Simulation summary

HLi$_{4}$N (001) (space group I4$_{1}$/a), film 9.8 angstroms in thickness
functional: DFT (PBEsol)
calculated band gap E$_{g}$: 1.01 eV

SSeW (space group P3m1)
functional: PET-OMat-S+D3(BJ) (machine-learned potential)
formation energy from the elements: -0.75 eV/atom

O$_{2}$Sn (space group P4$_{2}$/nmc), neutral Va$_\text{O}$, calculated in a cell of 24 atoms
functional: PBE0@PBE
calculated width of the largest electronic gap close to E$_{F}$: 2.397 eV
calculated E$_{gap}$ (HOMO-LUMO): 2.397 eV
experiment: undoped O2Sn (tetragonal, P42/mnm): band gap 3.6 eV

H$_{2}$Sr, (001)-oriented slab, ~14 Å thick, outermost H replaced by Br
functional: PBE+D3(BJ)
ionization potential (IP): 5.91 eV

CdPbSSe (space group R3m)
functional: DFT (PBEsol)
calculated width of the largest electronic gap close to E$_{F}$: 1.030 eV
calculated E$_{gap}$ (HOMO-LUMO): 1.030 eV

Ta2NbGe6 (space group C222), Ti substituting for Ta, 1 in 8
functional: SevenNet-l3i5 (machine-learned potential)
ΔE$_{sub}$: -0.69 eV

CdSiCTe (space group R3m), (11-20) surface, 5.8 Å film
functional: WC
electron affinity χ: 4.47 eV

δ-MoN (space group P63mc), B substituting for N (site 2 of 2), 4.17% B
functional: DFT (PBE)
density of electronic states g(E) within roughly 0.4 eV on either side of the Fermi level: 0.434 states/eV per atom

Na6PBi (space group P-6m2)
functional: r2SCANh
calculated width of the largest electronic gap close to E$_{F}$: 0.690 eV
calculated E$_{gap}$ (HOMO-LUMO): 0.690 eV

MnCoNi2B2 (space group Fmm2), (110) surface, 7.2 Å film
functional: DFT (PBEsol)
magnetic moment: 0.58 μB/atom

Pb$_{3}$Si$_{5}$ (space group Pmm2), P$_\text{Si}$ (site 2 of 5), 1 out of 20
functional: DFT (PBEsol)
density of electronic states g(E) within roughly 0.4 eV on either side of the Fermi level: 0.368 states/eV per atom

Sb$_{4}$Se$_{3}$Te$_{3}$ (space group P$\bar{1}$), S$_\text{Se}$ (6-fold site), 1 out of 9
functional: PBE+D3(BJ)
ΔE$_{sub}$: -0.06 eV